Calculated properties

compound & system & functional & remark & Bader charge of Mo (ground state) [e] \\
\hline
hydroxylated (001) surface of anatase TiO$_{2}$ with 4.7 terminal OH groups per nm² & Mo atom (bonded to O and 4 Cl, and to O of the surface) of intact adsorbed MoOCl4, coverage 0.78 × 10¹⁴ cm⁻² & r2SCAN on r2SCAN+rVV10 geometries & the real surface's full reconstruction is left out & 2.43 \\